Calculated properties

We ran transition-state theory with Eckart tunneling on ωB97M-V//ωB97X-D3(BJ) on the gas-phase reaction Nb(N(CH3)2)5 + CH3 → Nb(CH3NCH2)(N(CH3)2)4 + CH4 (remark: not checked against measurements) and found that its log10 of the reaction efficiency k/k_coll at 100 °C in the high-pressure limit is -7.9, its log10 of the reaction efficiency k/k_coll at 200 °C in the high-pressure limit is -7.2, its log10 of the reaction efficiency k/k_coll at 300 °C in the high-pressure limit is -6.6 and its log10 of the reaction efficiency k/k_coll at 400 °C in the high-pressure limit is -6.2.
When As on Ge's site next to interstitial H in rutile GeO2 (space group P42/mnm) (charge 0, C1 symmetry, local vibrational mode: the highest of 2, mainly a stretch of O-H) is calculated with DFT-r2SCAN, the H→D isotope shift of the defect's harmonic vibrational frequency is -929.1 cm⁻¹, the harmonic H/D frequency ratio with the defect's H replaced by D is 1.374 and the Δω_harm (¹⁶O → ¹⁸O at an O site 0.98 Å from the defect H) is -10.9 cm⁻¹.
We ran r2SCAN-D4//ωB97X-D3(BJ) on the gas-phase dissociation Ru(CO)2(tBu-dad) → Ru(CO)2 + tBu-dad (tBu-dad: 1,4-di-tert-butyl-1,4-diazabutadiene) (remark: not checked against measurements; a ground state's spin is unsure) and found that its 0 K bond dissociation energy is 3.04 eV.
We ran BEEF-vdW on rev-vdW-DF2 geometries on an ordered monolayer of the carboxylic acid C7H5F9O2 (R-COOH → RCOO* + H*, R = 1H,1H,2H,2H-perfluorohexyl, H* on a surface anion) on bare rutile SnO2(110) (remark: not checked against measurements; sensitive to the slab's thickness; a small difference, which magnifies errors) and found that its reaction energy per additional molecule as coverage goes from 1.86 to 2.33 nm⁻² (negative if favourable) is -2.5 eV and its reaction energy per additional molecule as coverage goes from 2.33 to 3.11 nm⁻² (negative if favourable) is -1.5 eV.
When a surface O atom (bonded to 2 Hf, and to Ti of the adsorbate; 0.2 Å below the adsorbate-free surface's top heavy atom) beside intact adsorbed TiCl4 on fluorinated monoclinic HfO2(001), with 7.6 bridging F per nm² (coverage 0.95 per nm²) is calculated with r2SCAN on r2SCAN+rVV10 geometries (remark: one of several forms of this termination; the surface is metastable, as it has a lower form), the initial-state Bader charge of O (no core hole) is -1.23 e and the final-state partial charge on O from Bader analysis, including the charge of the core hole is -0.77 e.
We ran RPBE//rev-vdW-DF2 on HBr on a C54 TiSi2(131) surface terminated by both Si and Ti atoms (indexed with a < b < c) (remark: the same calculation in rev-vdW-DF2 missed its lab check on binding energies; some starts fell apart, so it may be short-lived) and found that its Gibbs free energy change on adsorption (harmonic) at 200 °C and 10 Pa is 0.78 eV, its Gibbs free energy change on adsorption (harmonic) at 300 °C and 10 Pa is 0.99 eV and its Gibbs free energy change on adsorption (harmonic) at 400 °C and 10 Pa is 1.19 eV.
We ran DFT-HSE06 on Pd in an interstitial position (Pd_i) in hafnon (hafnium(IV) silicate) (remark: a lower state may be missing; less sure for a partly filled d or f shell; the host's gap may be too narrow; this method missed its lab check) and found that its trap level Et − Ev (0/1+) is 3.55 eV, its donor ionization energy (0/1+) is 3.69 eV, its trap level Et − Ev (2-/0) is 5.68 eV and its trap depth Ec − Et (2-/0) is 1.56 eV.
When aqueous [Ti(C6H6O7)(OH)(H2O)2] (distorted octahedral, doublet, ligand bound by 1 alcohol OH and 2 carboxyl O, protonated at carboxyl O and coordinated alcohol O; ligand, in any protonation state: citrate) is calculated with ωB97M-V/SMD//B3LYP-D4 with no outer waters, the q_IAO(Ti) is 1.35 e, the IAO-based charge of coordinated citrate is -1.30 e, the IAO partial charge of the OH ligand is -0.42 e, the mean net charge per inner-sphere water molecule in the intrinsic atomic orbital basis is 0.18 e, the partial charge on the most positive H atom from intrinsic atomic orbital analysis is 0.441 e and the integrated spin density on Ti is 0.98.